First-principles data

compound & symmetry & method & remark & energy of formation [eV per atom] & experiment \\
\hline
Pb3Hf2ZrO9 & P3m1 & PBEsol & - & -2.56 & - \\
NaGeSb & P63mc & vdW-DF3-opt2 & - & -0.19 & - \\
Pt2CuIn & Cmmm & rev-vdW-DF2 & - & -0.25 & - \\
Y2ScRh3 & P4/mmm & r2SCAN+SOC & - & -0.93 & - \\
Cs2LiAgThO4 & Cm & HSE06 & - & -1.98 & - \\
CdSnPAs & I212121 & PBEsol & - & -0.08 & - \\
TiMnTe4 & P-3m1 & HSE06 & doubtful: it includes the strain energy of another functional's geometry & -0.56 & - \\
InGa2N3 & P3m1 & SevenNet-l3i5 (machine-learned potential) & - & -0.26 & - \\
HgZn3S2Se2 & Pm & HSE06 & - & -0.74 & - \\
IrPtCuAl & F-43m & SCAN & - & -0.65 & - \\
NiIn2 & I4/mcm & PBEsol & - & -0.15 & - \\
CaZr2Pt2 & I4/mmm & PET-OMAD-S (machine-learned potential) & - & -0.80 & - \\
In5Sb3Te3 & Pmm2 & optB88-vdW & doubtful: it includes the strain energy of another functional's geometry & -0.16 & - \\
ScAlO3 & R3c & PBEsol & - & -3.36 & - \\
Pt3Pd3Ag3In2Ga & Cmm2 & PET-OMat-S (machine-learned potential) & - & -0.31 & - \\
In4GaAl3Sb8 & P-4m2 & r2SCAN & - & -0.24 & - \\
Zn2STe & R3m & r2SCAN & - & -0.70 & - \\
CrFe2I6 & C2/m & r2SCAN & doubtful: it includes the strain energy of another functional's geometry & -0.54 & - \\
ScAlPAs & P3m1 & PBEsol & - & -0.63 & - \\
TiSiC2 & R3m & PET-OMat-S (machine-learned potential) & - & -0.08 & - \\
ZrNi5As & P4/mmm & PBEsol & - & -0.35 & - \\
Ca2Ga2In & Immm & r2SCAN+SOC & - & -0.50 & - \\
CoPt2Cu & Pmmm & r2SCAN & - & -0.18 & - \\
Mo2SiGe & Cmmm & r2SCAN-L & - & 0.18 & - \\
Rb2CaMgAs2 & P-4m2 & rVV10 & - & -0.80 & - \\
InGa5N6 & P3m1 & r2SCAN+SOC & doubtful: it includes the strain energy of another functional's geometry & -0.51 & - \\
VPd & P4/mmm & rMS-RPBEl & - & -0.28 & - \\
K2Li4BiAs & Pmm2 & MACE-MPA-0+D3(BJ) (machine-learned potential) & - & -0.54 & - \\
Ge2NiH6 & P-3m1 & rVV10 & - & 0.44 & - \\
Sc3Al3N2O6 & C2/m & r2SCAN & - & -2.93 & - \\
CoAl & P4/mmm & MACE-MPA-0 (machine-learned potential) & - & -0.61 & CoAl (cubic, Pm-3m): formation enthalpy = -110.5 kJ/mol (298 K) \\
CsGeSbBr6 & P312 & LDA & - & -1.17 & - \\